First-principles data

compound, space group, system, lab value, theory, formation energy [eV/atom]
Sn, Pm-3m, no spin, "Sn (grey, Fd-3m): formation enthalpy = -2.1 kJ/mol (298 K)", r²SCAN, 0.14
AsFeMn, "P6̄2m, No. 189", -, -, r²SCAN, -0.21